DFT results

amorphous In-Zn oxide (In:Zn = 5:1), In atom (bonded to 5 O at 2.11 to 2.28 Å), defect-free, quenched sample 4 by r2SCAN with semicore states (remark: such values missed their lab check, which had only other elements; a learned potential made the glass) -> ¹¹⁵In NQCC (C_Q) 348 MHz
amorphous InGaZnO_x (In/Ga/Zn molar ratio 3/1/1), In atom (bonded to 6 O; 3.74 Å from the defect) at an O vacancy (charge +2; the missing O was bonded to 2 In and 1 Ga; nearest metals Ga at 2.1 Å, In at 2.2 Å, In at 2.3 Å, In at 3.1 Å and Zn at 3.4 Å) by LAK on r2SCAN geometries (remark: such values missed their lab check, which had only other elements; a learned potential made the glass) -> ¹¹⁵In NQCC (C_Q) 166 MHz